Computed values

Task: estimate the r²SCAN+rVV10 result for melt-quenched amorphous Si-Al-O-N (cation ratio Si:Al = 62:38, N/(N+O) = 0.15) (remark: a learned potential made the glass; the cells have voids).
Answer: average BEC of Al 2.76 e, average BEC of N -2.06 e, average BEC of O -1.75 e and average BEC of Si 3.21 e

Q: What does r²SCAN+rVV10 give for melt-quenched amorphous Hf-Si-O-N (cation ratio Hf:Si = 75:25, N/(N+O) = 0.16) (remark: a learned potential made the glass)?
A: The average BEC of Hf is 4.83 e, the average BEC of N is -2.77 e, the average BEC of O is -2.35 e and the average BEC of Si is 3.43 e.

Q: What does r²SCAN+rVV10 give for amorphous Al63Zr27Hf10 oxide (remark: a learned potential made the glass)?
A: The average BEC of Al is 2.92 e, the average BEC of Hf is 4.79 e, the average BEC of O is -2.15 e and the average BEC of Zr is 4.82 e.

Q: What does r²SCAN+rVV10 give for melt-quenched amorphous ZrLaSiHfOx (Zr:La:Si:Hf = 44:22:20:14) (remark: a learned potential made the glass)?
A: The average BEC of Hf is 4.76 e, the average BEC of La is 4.23 e, the average BEC of O is -2.36 e, the average BEC of Si is 3.46 e and the average BEC of Zr is 4.92 e.

Task: estimate the r²SCAN+rVV10 result for melt-quenched amorphous ZrTiAlHfOx (Zr:Ti:Al:Hf = 31:28:26:15) (remark: a learned potential made the glass).
Answer: average BEC of Al 3.13 e, average BEC of Hf 5.12 e, average BEC of O -2.41 e, average BEC of Ti 4.87 e and average BEC of Zr 5.12 e

Q: What does r²SCAN+rVV10 give for melt-quenched amorphous Si-Y-Al-O-N (cation ratio Si:Y:Al = 72:21:7, N/(N+O) = 0.5) (remark: a learned potential made the glass)?
A: The average BEC of Al is 2.73 e, the average BEC of N is -2.36 e, the average BEC of O is -2.03 e, the average BEC of Si is 3.21 e and the average BEC of Y is 3.68 e.

Task: estimate the r²SCAN+rVV10 result for melt-quenched amorphous SiBZrOx (Si:B:Zr = 61:30:9) (remark: a learned potential made the glass).
Answer: average BEC of B 2.28 e, average BEC of O -1.66 e, average BEC of Si 3.32 e and average BEC of Zr 4.08 e

Q: What does r²SCAN+rVV10 give for amorphous Si45Y35B20 oxynitride with 20% N (remark: a learned potential made the glass)?
A: The average BEC of B is 2.13 e, the average BEC of N is -2.25 e, the average BEC of O is -1.94 e, the average BEC of Si is 3.20 e and the average BEC of Y is 3.66 e.

Q: What does r²SCAN+rVV10 give for melt-quenched amorphous Si-Y-B-O-N (cation ratio Si:Y:B = 45:35:20, N/(N+O) = 0.5) (remark: a learned potential made the glass)?
A: The average BEC of B is 2.05 e, the average BEC of N is -2.43 e, the average BEC of O is -2.12 e, the average BEC of Si is 3.20 e and the average BEC of Y is 3.72 e.

Task: estimate the r²SCAN+rVV10 result for melt-quenched amorphous Ge–As–Se (30 at.% Ge, 39 at.% As and 31 at.% Se) (remark: a learned potential made the glass).
Answer: average BEC of As -0.11 e, average BEC of Ge 1.86 e and average BEC of Se -1.66 e

Q: What does r²SCAN+rVV10 give for melt-quenched amorphous HfMgOx (Hf:Mg = 75:25) (remark: a learned potential made the glass)?
A: The average BEC of Hf is 4.86 e, the average BEC of Mg is 2.16 e and the average BEC of O is -2.39 e.

Q: What does r²SCAN+rVV10 give for melt-quenched amorphous zirconium germanium hafnium oxide (Zr0.44Ge0.37Hf0.19O2) (remark: a learned potential made the glass)?
A: The average BEC of Ge is 3.66 e, the average BEC of Hf is 4.97 e, the average BEC of O is -2.26 e and the average BEC of Zr is 5.05 e.

Task: estimate the r²SCAN+rVV10 result for melt-quenched amorphous Ge–Te–Se (31 at.% Ge, 17 at.% Te and 52 at.% Se) (remark: a learned potential made the glass).
Answer: average BEC of Ge 2.34 e, average BEC of Se -1.32 e and average BEC of Te -0.19 e

Task: estimate the r²SCAN+rVV10 result for melt-quenched amorphous SiLiYOx (Si:Li:Y = 56:29:15) (remark: a learned potential made the glass).
Answer: average BEC of Li 1.07 e, average BEC of O -1.76 e, average BEC of Si 3.16 e and average BEC of Y 3.58 e

Q: What does r²SCAN+rVV10 give for melt-quenched amorphous AlSiCaOx (Al:Si:Ca = 72:18:10) (remark: a learned potential made the glass)?
A: The average BEC of Al is 2.73 e, the average BEC of Ca is 2.39 e, the average BEC of O is -1.80 e and the average BEC of Si is 3.14 e.

Q: What does r²SCAN+rVV10 give for melt-quenched amorphous HfZrMgOx (Hf:Zr:Mg = 64:24:12) (remark: a learned potential made the glass)?
A: The average BEC of Hf is 4.93 e, the average BEC of Mg is 2.21 e, the average BEC of O is -2.47 e and the average BEC of Zr is 5.08 e.

Task: estimate the r²SCAN+rVV10 result for melt-quenched amorphous tantalum titanium oxide (Ti/(Ta+Ti) = 0.1) (remark: a learned potential made the glass).
Answer: average BEC of O -2.54 e, average BEC of Ta 6.32 e and average BEC of Ti 5.29 e

Task: estimate the r²SCAN+rVV10 result for melt-quenched amorphous B0.857C0.143:H (9 at.% H, mass density 2.095 g cm⁻³) (remark: a learned potential made the glass).
Answer: average BEC of B 0.22 e, average BEC of C -1.16 e and average BEC of H -0.16 e

Q: What does r²SCAN+rVV10 give for amorphous Zn80Mg11Ga9 oxide (remark: a learned potential made the glass)?
A: The average BEC of Ga is 2.77 e, the average BEC of Mg is 2.01 e, the average BEC of O is -2.02 e and the average BEC of Zn is 2.05 e.

Q: What does r²SCAN+rVV10 give for melt-quenched amorphous SiCaOx (Si:Ca = 71:29) (remark: a learned potential made the glass)?
A: The average BEC of Ca is 2.34 e, the average BEC of O is -1.69 e and the average BEC of Si is 3.13 e.

Task: estimate the r²SCAN+rVV10 result for melt-quenched amorphous Si–As–Sb–Se (9 at.% Si, 44 at.% As, 17 at.% Sb and 30 at.% Se) (remark: a learned potential made the glass).
Answer: average BEC of As -0.01 e, average BEC of Sb 1.91 e, average BEC of Se -1.72 e and average BEC of Si 2.27 e

Task: estimate the r²SCAN+rVV10 result for melt-quenched amorphous As–Sb–Se (23 at.% As, 23 at.% Sb and 54 at.% Se) (remark: a learned potential made the glass).
Answer: average BEC of As 1.14 e, average BEC of Sb 2.99 e and average BEC of Se -1.74 e

Task: estimate the r²SCAN+rVV10 result for amorphous Al61Ba39 oxynitride with 17% N (remark: a learned potential made the glass).
Answer: average BEC of Al 2.45 e, average BEC of Ba 2.65 e, average BEC of N -2.29 e and average BEC of O -2.07 e

Task: estimate the r²SCAN+rVV10 result for melt-quenched amorphous aluminum hafnium tantalum oxide (Hf/(Al+Hf+Ta) = 0.16, Ta/(Al+Hf+Ta) = 0.06) (remark: a learned potential made the glass).
Answer: average BEC of Al 2.89 e, average BEC of Hf 4.62 e, average BEC of O -2.01 e and average BEC of Ta 5.11 e

Task: estimate the r²SCAN+rVV10 result for melt-quenched amorphous TaBaGeOx (Ta:Ba:Ge = 75:13:12) (remark: a learned potential made the glass).
Answer: average BEC of Ba 2.92 e, average BEC of Ge 3.91 e, average BEC of O -2.36 e and average BEC of Ta 5.95 e

Task: estimate the r²SCAN+rVV10 result for melt-quenched amorphous Si-B-O-N (cation ratio Si:B = 81:19, N/(N+O) = 0.68) (remark: a learned potential made the glass).
Answer: average BEC of B 2.08 e, average BEC of N -2.25 e, average BEC of O -1.91 e and average BEC of Si 3.28 e

Task: estimate the r²SCAN+rVV10 result for melt-quenched amorphous aluminum hafnium silicon oxide (Hf/(Al+Hf+Si) = 0.15, Si/(Al+Hf+Si) = 0.09) (remark: a learned potential made the glass).
Answer: average BEC of Al 2.84 e, average BEC of Hf 4.54 e, average BEC of O -1.92 e and average BEC of Si 3.26 e

Task: estimate the r²SCAN+rVV10 result for melt-quenched amorphous Si-Ca-B-O-N (cation ratio Si:Ca:B = 70:24:6, N/(N+O) = 0.68) (remark: a learned potential made the glass).
Answer: average BEC of B 2.08 e, average BEC of Ca 2.41 e, average BEC of N -2.33 e, average BEC of O -1.99 e and average BEC of Si 3.10 e

Q: What does r²SCAN+rVV10 give for melt-quenched amorphous In–Ge–P–Se (20 at.% In, 21 at.% Ge, 12 at.% P and 47 at.% Se) (remark: a learned potential made the glass)?
A: The average BEC of Ge is 1.93 e, the average BEC of In is 3.22 e, the average BEC of P is -0.36 e and the average BEC of Se is -2.14 e.

Task: estimate the r²SCAN+rVV10 result for melt-quenched amorphous Ge–Te–S (7 at.% Ge, 38 at.% Te and 55 at.% S) (remark: a learned potential made the glass).
Answer: average BEC of Ge 2.97 e, average BEC of S -1.02 e and average BEC of Te 0.91 e

Task: estimate the r²SCAN+rVV10 result for melt-quenched amorphous InSnAlHfOx (In:Sn:Al:Hf = 38:36:18:8) (remark: a learned potential made the glass).
Answer: average BEC of Al 2.93 e, average BEC of Hf 4.91 e, average BEC of In 3.35 e, average BEC of O -2.13 e and average BEC of Sn 4.09 e

Task: estimate the r²SCAN+rVV10 result for amorphous Hf37La31Al25Ta7 oxide (remark: a learned potential made the glass).
Answer: average BEC of Al 2.87 e, average BEC of Hf 4.74 e, average BEC of La 4.19 e, average BEC of O -2.36 e and average BEC of Ta 5.29 e